Relaxed structures from a DFT study of these cases:
- solid Al(C9H15N2)2(Me) (C9H15N2 has SMILES CC(C)(C)NCc1ccc[n-]1); molecular crystal
- gaseous Al(C9H15N2)2(Me) (C9H15N2 has SMILES CC(C)(C)NCc1ccc[n-]1)

They can include metastable forms, forms that only their symmetry keeps from distorting, and reference structures, such as a clean host or a free molecule. Many lattices were held, and may come from another functional.

The crystal (AlC19H33N4), relaxed in rev-vdW-DF2 with the lattice free:
{"group": "P2_1/c", "cell": {"a": 15.68, "b": 14.762, "c": 17.518, "beta": 99.85}, "sites": [["Al", "4e", 0.0993, 0.7058, 0.3384], ["Al", "4e", 0.3961, 0.5284, 0.6711], ["C", "4e", 0.0078, 0.0866, 0.0915], ["C", "4e", 0.0112, 0.1668, 0.5642], ["C", "4e", 0.0226, 0.0296, 0.6493], ["C", "4e", 0.0356, 0.6086, 0.8834], ["C", "4e", 0.0774, 0.1299, 0.2077], ["C", "4e", 0.0914, 0.0537, 0.0984], ["C", "4e", 0.0928, 0.1741, 0.2857], ["C", "4e", 0.0962, 0.2, 0.9162], ["C", "4e", 0.1054, 0.6268, 0.7622], ["C", "4e", 0.1205, 0.5721, 0.9293], ["C", "4e", 0.1284, 0.7012, 0.7112], ["C", "4e", 0.1357, 0.0812, 0.1724], ["C", "4e", 0.1504, 0.702, 0.6379], ["C", "4e", 0.1543, 0.1846, 0.8556], ["C", "4e", 0.1567, 0.6553, 0.1856], ["C", "4e", 0.1614, 0.0829, 0.8403], ["C", "4e", 0.1685, 0.706, 0.1216], ["C", "4e", 0.1915, 0.6863, 0.427], ["C", "4e", 0.2455, 0.2225, 0.8852], ["C", "4e", 0.2629, 0.0928, 0.5897], ["C", "4e", 0.313, 0.5087, 0.5753], ["C", "4e", 0.3256, 0.5156, 0.887], ["C", "4e", 0.3291, 0.2396, 0.6404], ["C", "4e", 0.3326, 0.0303, 0.3193], ["C", "4e", 0.3453, 0.6084, 0.875], ["C", "4e", 0.3483, 0.1401, 0.6248], ["C", "4e", 0.3631, 0.5845, 0.3113], ["C", "4e", 0.3634, 0.6144, 0.8005], ["C", "4e", 0.3814, 0.7485, 0.0861], ["C", "4e", 0.3872, 0.6915, 0.7525], ["C", "4e", 0.4046, 0.6139, 0.3858], ["C", "4e", 0.4131, 0.1353, 0.5686], ["C", "4e", 0.4135, 0.0022, 0.6982], ["C", "4e", 0.4249, 0.5402, 0.2769], ["C", "4e", 0.464, 0.7147, 0.6354], ["C", "4e", 0.4795, 0.2071, 0.3281], ["C", "4e", 0.4854, 0.1578, 0.9148], ["C", "4e", 0.4901, 0.5865, 0.3935], ["H", "4e", 0.0061, 0.0105, 0.3086], ["H", "4e", 0.0083, 0.1826, 0.7166], ["H", "4e", 0.0291, 0.1785, 0.8944], ["H", "4e", 0.0313, 0.7193, 0.9667], ["H", "4e", 0.0328, 0.1235, 0.5199], ["H", "4e", 0.0332, 0.5163, 0.1022], ["H", "4e", 0.0346, 0.1693, 0.3131], ["H", "4e", 0.0458, 0.5807, 0.4566], ["H", "4e", 0.0687, 0.2005, 0.5973], ["H", "4e", 0.0694, 0.5722, 0.7278], ["H", "4e", 0.0862, 0.0545, 0.6782], ["H", "4e", 0.0949, 0.2281, 0.433], ["H", "4e", 0.0969, 0.0521, 0.8237], ["H", "4e", 0.1075, 0.5411, 0.9834], ["H", "4e", 0.1176, 0.0146, 0.0551], ["H", "4e", 0.1204, 0.1608, 0.969], ["H", "4e", 0.1453, 0.1362, 0.3227], ["H", "4e", 0.1496, 0.52, 0.8969], ["H", "4e", 0.1521, 0.6432, 0.6008], ["H", "4e", 0.1582, 0.2232, 0.7433], ["H", "4e", 0.1632, 0.5827, 0.1954], ["H", "4e", 0.1642, 0.5964, 0.7963], ["H", "4e", 0.1685, 0.6264, 0.9447], ["H", "4e", 0.1709, 0.695, 0.4836], ["H", "4e", 0.1877, 0.6798, 0.0691], ["H", "4e", 0.1949, 0.0483, 0.8928], ["H", "4e", 0.1994, 0.0702, 0.7937], ["H", "4e", 0.202, 0.0647, 0.1987], ["H", "4e", 0.2162, 0.0959, 0.6302], ["H", "4e", 0.2179, 0.617, 0.4258], ["H", "4e", 0.233, 0.1267, 0.5355], ["H", "4e", 0.2444, 0.2043, 0.3973], ["H", "4e", 0.2457, 0.7333, 0.4249], ["H", "4e", 0.2576, 0.5555, 0.5707], ["H", "4e", 0.2724, 0.021, 0.5759], ["H", "4e", 0.2749, 0.188, 0.9392], ["H", "4e", 0.2862, 0.0606, 0.0745], ["H", "4e", 0.2868, 0.2455, 0.6846], ["H", "4e", 0.2884, 0.2112, 0.8422], ["H", "4e", 0.2949, 0.2278, 0.0873], ["H", "4e", 0.2964, 0.5976, 0.2843], ["H", "4e", 0.3091, 0.014, 0.4394], ["H", "4e", 0.3239, 0.102, 0.3057], ["H", "4e", 0.329, 0.7219, 0.7174], ["H", "4e", 0.3366, 0.6969, 0.5628], ["H", "4e", 0.3414, 0.5169, 0.5222], ["H", "4e", 0.343, 0.103, 0.737], ["H", "4e", 0.3468, 0.7016, 0.1188], ["H", "4e", 0.3468, 0.6639, 0.916], ["H", "4e", 0.3646, 0.5379, 0.1592], ["H", "4e", 0.3756, 0.6516, 0.4281], ["H", "4e", 0.3863, 0.1704, 0.5142], ["H", "4e", 0.3893, 0.2226, 0.1606], ["H", "4e", 0.3994, 0.7107, 0.0369], ["H", "4e", 0.4171, 0.2324, 0.2968], ["H", "4e", 0.4215, 0.7454, 0.789], ["H", "4e", 0.4273, 0.0651, 0.5536], ["H", "4e", 0.4287, 0.1249, 0.8797], ["H", "4e", 0.4569, 0.0951, 0.0582], ["H", "4e", 0.4624, 0.202, 0.9577], ["H", "4e", 0.4661, 0.1602, 0.3735], ["H", "4e", 0.474, 0.6046, 0.5533], ["H", "4e", 0.4743, 0.5014, 0.1745], ["H", "4e", 0.4746, 0.1681, 0.5938], ["H", "4e", 0.4889, 0.6682, 0.2128], ["H", "4e", 0.4971, 0.1388, 0.7661], ["N", "4e", 0.0018, 0.6335, 0.342], ["N", "4e", 0.0529, 0.6687, 0.8175], ["N", "4e", 0.1144, 0.228, 0.7807], ["N", "4e", 0.132, 0.7116, 0.2406], ["N", "4e", 0.3559, 0.5296, 0.7661], ["N", "4e", 0.3879, 0.0991, 0.7006], ["N", "4e", 0.4426, 0.6524, 0.6984], ["N", "4e", 0.4965, 0.0411, 0.1725]]}

A free molecule (1 Al, 19 C, 33 H and 4 N atoms), relaxed in rev-vdW-DF2:
57
pbc="F F F"
H -2.854 -2.158 4.071
H -2.334 3.706 -2.924
H -1.415 0.158 4.284
H 0.098 2.631 -3.545
H -3.162 -2.597 1.408
H -3.568 1.903 -1.3
H 1.069 0.36 2.021
H -1.172 1.791 0.792
H -0.73 2.036 2.499
H 1.002 3.12 3.062
H 2.614 3.605 2.502
H 2.382 2.003 3.248
H 3.365 0.809 1.213
H 3.707 2.431 0.565
H 2.797 1.256 -0.422
H 0.732 2.774 -0.694
H 1.797 3.992 0.067
H 0.169 3.706 0.714
H 1.007 -2.813 -2.949
H -0.427 -3.35 -2.029
H 1.152 -4.131 -1.773
H 1.241 -3.697 0.7
H 0.776 -2.098 1.338
H -0.435 -3.122 0.536
H 2.776 -1.2 -0.039
H 3.071 -2.816 -0.725
H 2.822 -1.433 -1.809
H 1.446 0.308 -2.246
H 0.34 -0.802 -3.088
H -3.917 -2.145 -1.37
H -2.655 -3.347 -1.063
H -2.661 -2.423 -2.582
H 0.499 -0.272 -0.182
C -2.465 -1.55 3.258
C -1.943 2.746 -2.595
C -1.714 -0.348 3.368
C -0.673 2.187 -2.919
C -2.634 -1.788 1.907
C -2.59 1.841 -1.769
C -1.453 0.097 2.08
C -0.608 0.965 -2.272
N 0.71 0.982 1.284
N -2.018 -0.788 1.17
N -1.778 0.745 -1.567
C -0.695 1.312 1.662
C 1.921 2.753 2.583
C 2.953 1.63 0.601
C 1.044 3.213 0.266
C 0.655 -3.168 -1.969
C 0.62 -2.809 0.511
C 2.503 -1.883 -0.856
C 1.64 2.151 1.195
C 0.428 -0.117 -2.228
C 1.001 -2.192 -0.84
C -2.839 -2.35 -1.496
N 0.199 -0.913 -0.976
Al -1.797 -0.902 -0.681
